Computed values

r²SCAN predicts that La8PtIn2 [C2/m] has an EFG V$_{zz}$ (Pt) of 28.1 ×10²¹ V/m² and an EFG asymmetry (Pt) of 0.52.
r²SCAN predicts that the 193Ir Mössbauer spectrum of MnCr2IrO8 [Cmmm] has an Ir quadrupole splitting of 2.39 mm/s, an EFG V$_{zz}$ (Ir) of 14.8 ×10²¹ V/m² and an EFG asymmetry (Ir) of 0.52.
r²SCAN predicts that La$_{5}$Pt [Cm, no. 8] has an EFG V$_{zz}$ (Pt) of 24.0 ×10²¹ V/m² and an EFG asymmetry (Pt) of 0.05.
r²SCAN gives Ca$_{2}$Ni$_{4}$IrSb$_{3}$ [P$\bar{4}$m2, no. 115] a stiffness coefficient c$_{44}$ of 16.8 GPa.
r²SCAN with HSE06 band edges gives Si on Mg's site in Mg2SiO4 [Fd-3m] (in the growth that favours it most) a defect formation energy with E$_{F}$ halfway between the VBM and CBM of 1.46 eV.
r²SCAN+rVV10 with HSE06 band edges gives R-3m Ge4As2Te7(0001) on I-4 InPS4(100) a valence-band edge of the film above that of the substrate of 2.85 eV and a conduction-band edge of the film above that of the substrate of -0.50 eV.
r²SCAN+rVV10 with HSE06 band edges predicts that a film of Fd$\bar{3}$m MgIn$_{2}$S$_{4}$ (100) on I$\bar{4}$2m NiSi$_{3}$P$_{4}$ (100) (remark: this method missed its lab check) has a valence-band edge of the film above that of the substrate of -0.80 eV and a conduction-band edge of the film above that of the substrate of 1.02 eV.
r²SCAN predicts that the 193Ir Mössbauer spectrum of La2IrSn8 [P4/mmm] has an Ir quadrupole splitting of 0.75 mm/s, an EFG V$_{zz}$ (Ir) of 4.84 ×10²¹ V/m² and an EFG asymmetry (Ir) of 0.00.
r²SCAN gives Hf$_{4}$Ag$_{3}$Au [P4mm, no. 99] an EFG V$_{zz}$ (Au) of -15.8 ×10²¹ V/m², an EFG asymmetry (Au) of 0.00, an Au quadrupolar coupling constant C$_{Q}$ (absolute value) of 209 MHz and an Au NQR frequency ν$_{NQR}$ (highest line) of 104 MHz.
r²SCAN predicts that Ba$_{2}$Ru$_{3}$O$_{9}$ [I23, no. 197] has a volume of 14.8 Å^3/atom.
r²SCAN predicts that Ba2RhPtGe [P4/nmm] has an EFG V$_{zz}$ (Rh) of -1.68 ×10²¹ V/m², an EFG V$_{zz}$ (Pt) of 7.15 ×10²¹ V/m² and an EFG asymmetry (Pt) of 0.00.
HSE06+SOC predicts that Ca$_{4}$BiSbS [I4mm, no. 107] has a Seebeck tensor component S$_{aa}$ at 600 K without doping of -227 uV/K, a Seebeck tensor component S$_{aa}$ at 900 K without doping of -146 uV/K, a thermopower S (undoped, c direction, 600 K) of 584 uV/K and a thermopower S (undoped, c direction, 900 K) of 412 uV/K.
r²SCAN gives Ti$_{3}$GeO$_{8}$ [C222, no. 21] a root-mean-square displacement of Ti along one axis at 0 K of 0.038 Å, a root-mean-square displacement of Ge along one axis at 0 K of 0.034 Å and a root-mean-square displacement of O along one axis at 0 K of 0.055 Å.
r²SCAN+rVV10 gives FrUS$_{2}$ [P6$_{3}$/mmc, no. 194] an electronic density of states at the Fermi level N(E$_{F}$) of 0.18 per eV per atom, a γ$_{bare}$ of 1.68 mJ/(mol K²) and a mass density of 7.09 g/cc.
r²SCAN predicts that Ca$_{\mathrm{La}}$–V$_{\mathrm{O}}$ in rhombohedral lanthanum aluminate [R$\bar{3}$c, no. 167] (remark: a level of Ca_La–v_O may be missing) has an E$_{b}$ (Ca$_{\mathrm{La}}^{-}$ + V$_{\mathrm{O}}^{2+}$ -> (Ca$_{\mathrm{La}}$-V$_{\mathrm{O}}$)$^{+}$, energy cost of separating the pair) of 0.42 eV, an E$_{b}$ (Ca$_{\mathrm{La}}^{-}$ + V$_{\mathrm{O}}^{+}$ -> (Ca$_{\mathrm{La}}$-V$_{\mathrm{O}}$)$^{0}$, energy cost of separating the pair) of 0.14 eV and an E$_{b}$ (Ca$_{\mathrm{La}}^{-}$ + V$_{\mathrm{O}}^{0}$ -> (Ca$_{\mathrm{La}}$-V$_{\mathrm{O}}$)$^{-}$, energy cost of separating the pair) of -0.09 eV.
r²SCAN predicts that Sc$_{5}$Mg$_{2}$RhPt$_{2}$ [P4/mbm, no. 127] has an EFG V$_{zz}$ (Pt) of -21.8 ×10²¹ V/m² and an EFG asymmetry (Pt) of 0.97.